formula; space group; theory; result
NbFe4Al3; P4/mmm; r²SCAN; "average partial charge on niobium by Bader partitioning 0.80 e; average partial charge on iron by Bader partitioning -1.21 e; average partial charge on aluminum by Bader partitioning 1.35 e"
Ca2RhIrGe4; Amm2; r²SCAN; "average partial charge on calcium by Bader partitioning 1.39 e; average partial charge on rhodium by Bader partitioning -0.96 e; average partial charge on iridium by Bader partitioning -1.29 e; average partial charge on germanium by Bader partitioning -0.13 e"
Sc5AgAu4; #123; r²SCAN; "average partial charge on scandium by Bader partitioning 1.64 e; average partial charge on silver by Bader partitioning -1.42 e; average partial charge on gold by Bader partitioning -1.69 e"
Rb2NbO2F3; #62; r²SCAN; "average partial charge on rubidium by Bader partitioning 0.90 e; average partial charge on niobium by Bader partitioning 2.90 e; average partial charge on oxygen by Bader partitioning -1.16 e; average partial charge on fluorine by Bader partitioning -0.80 e"
Rb7NaGe8; Pa-3; r²SCAN; "average partial charge on rubidium by Bader partitioning 0.74 e; average partial charge on sodium by Bader partitioning 0.78 e; average partial charge on germanium by Bader partitioning -0.75 e"
AuGaTe2; P1; r²SCAN+rVV10; "average partial charge on gold by Bader partitioning -0.34 e; average partial charge on gallium by Bader partitioning 0.73 e; average partial charge on tellurium by Bader partitioning -0.19 e"
Ba2Au3ZnGa4; #115; r²SCAN; "average partial charge on barium by Bader partitioning 1.29 e; average partial charge on gold by Bader partitioning -1.08 e; average partial charge on zinc by Bader partitioning -0.10 e; average partial charge on gallium by Bader partitioning 0.18 e"
Y3TaRu4; #123; r²SCAN; "average partial charge on yttrium by Bader partitioning 1.50 e; average partial charge on tantalum by Bader partitioning 1.30 e; average partial charge on ruthenium by Bader partitioning -1.45 e"
Ti4FeCu; #123; r²SCAN; "average partial charge on titanium by Bader partitioning 0.66 e; average partial charge on iron by Bader partitioning -1.52 e; average partial charge on copper by Bader partitioning -1.13 e"
ZrTi2Co; #123; r²SCAN; "average partial charge on zirconium by Bader partitioning -0.05 e; average partial charge on titanium by Bader partitioning 0.79 e; average partial charge on cobalt by Bader partitioning -1.52 e"
Ba4Ag5Au2; #10; r²SCAN; "average partial charge on barium by Bader partitioning 1.27 e; average partial charge on silver by Bader partitioning -0.65 e; average partial charge on gold by Bader partitioning -0.91 e"
KBeScS3; #63; r²SCAN; "average partial charge on potassium by Bader partitioning 0.84 e; average partial charge on beryllium by Bader partitioning 1.67 e; average partial charge on scandium by Bader partitioning 1.88 e; average partial charge on sulfur by Bader partitioning -1.46 e"
RhPtAuIn; #216; r²SCAN; "average partial charge on rhodium by Bader partitioning -0.18 e; average partial charge on platinum by Bader partitioning -0.52 e; average partial charge on gold by Bader partitioning -0.23 e; average partial charge on indium by Bader partitioning 0.93 e"
NaU3O8; #189; r²SCAN+U; "average partial charge on sodium by Bader partitioning 0.87 e; average partial charge on uranium by Bader partitioning 2.89 e; average partial charge on oxygen by Bader partitioning -1.19 e"
Y5SnTe5; C2/m; r²SCAN+rVV10; "average partial charge on yttrium by Bader partitioning 1.75 e; average partial charge on tin by Bader partitioning -1.99 e; average partial charge on tellurium by Bader partitioning -1.35 e"
Ca8CuSn2; #12; r²SCAN; "average partial charge on calcium by Bader partitioning 1.15 e; average partial charge on copper by Bader partitioning -3.61 e; average partial charge on tin by Bader partitioning -2.81 e"
Y8Se; #189; r²SCAN; "average partial charge on yttrium by Bader partitioning 0.26 e; average partial charge on selenium by Bader partitioning -1.67 e"
Ti2MnAu; #123; r²SCAN; "average partial charge on titanium by Bader partitioning 1.11 e; average partial charge on manganese by Bader partitioning -0.87 e; average partial charge on gold by Bader partitioning -1.36 e"
CsLiTl2Br8; #155; r²SCAN+rVV10; "average partial charge on cesium by Bader partitioning 0.87 e; average partial charge on lithium by Bader partitioning 0.92 e; average partial charge on thallium by Bader partitioning 1.07 e; average partial charge on bromine by Bader partitioning -0.49 e"
FeV2Se4; #12; r²SCAN; "average partial charge on iron by Bader partitioning 1.02 e; average partial charge on vanadium by Bader partitioning 1.34 e; average partial charge on selenium by Bader partitioning -0.92 e"
Sr2Pt4AlGe3; #115; r²SCAN; "average partial charge on strontium by Bader partitioning 1.42 e; average partial charge on platinum by Bader partitioning -1.38 e; average partial charge on aluminum by Bader partitioning 1.83 e; average partial charge on germanium by Bader partitioning 0.28 e"
CsZnIn2Br5; #140; r²SCAN+rVV10; "average partial charge on cesium by Bader partitioning 0.84 e; average partial charge on zinc by Bader partitioning 1.00 e; average partial charge on indium by Bader partitioning 0.75 e; average partial charge on bromine by Bader partitioning -0.67 e"
YbPdZn; Pnma; r²SCAN; "average partial charge on ytterbium by Bader partitioning 1.37 e; average partial charge on palladium by Bader partitioning -1.27 e; average partial charge on zinc by Bader partitioning -0.10 e"
PdU2S4; #43; r²SCAN; "average partial charge on palladium by Bader partitioning -0.04 e; average partial charge on uranium by Bader partitioning 2.09 e; average partial charge on sulfur by Bader partitioning -1.04 e"
Ba2Ca2Ni3C5; #12; r²SCAN; "average partial charge on barium by Bader partitioning 1.32 e; average partial charge on calcium by Bader partitioning 1.43 e; average partial charge on nickel by Bader partitioning -0.18 e; average partial charge on carbon by Bader partitioning -1.00 e"
Nb3P6TeO24; #146; r²SCAN; "average partial charge on niobium by Bader partitioning 2.92 e; average partial charge on phosphorus by Bader partitioning 3.91 e; average partial charge on tellurium by Bader partitioning 2.70 e; average partial charge on oxygen by Bader partitioning -1.45 e"
Na3ThI7; Cm; r²SCAN+rVV10; "average partial charge on sodium by Bader partitioning 0.87 e; average partial charge on thorium by Bader partitioning 2.27 e; average partial charge on iodine by Bader partitioning -0.70 e"
Na2TlFeF6; #146; r²SCAN+U; "average partial charge on sodium by Bader partitioning 0.91 e; average partial charge on thallium by Bader partitioning 0.88 e; average partial charge on iron by Bader partitioning 2.12 e; average partial charge on fluorine by Bader partitioning -0.80 e"
Y4CuGe8; #25; r²SCAN; "average partial charge on yttrium by Bader partitioning 1.65 e; average partial charge on copper by Bader partitioning -0.42 e; average partial charge on germanium by Bader partitioning -0.78 e"
Ba3Ca3Ag4; Amm2; r²SCAN; "average partial charge on barium by Bader partitioning 1.04 e; average partial charge on calcium by Bader partitioning 0.90 e; average partial charge on silver by Bader partitioning -1.45 e"
KYb(BH4)4; C2/c; r²SCAN; "average partial charge on potassium by Bader partitioning 0.89 e; average partial charge on ytterbium by Bader partitioning 2.00 e; average partial charge on boron by Bader partitioning 1.76 e; average partial charge on hydrogen by Bader partitioning -0.62 e"
Ca2Ni4Sb3As; P-4m2; r²SCAN; "average partial charge on calcium by Bader partitioning 1.42 e; average partial charge on nickel by Bader partitioning -0.32 e; average partial charge on antimony by Bader partitioning -0.35 e; average partial charge on arsenic by Bader partitioning -0.51 e"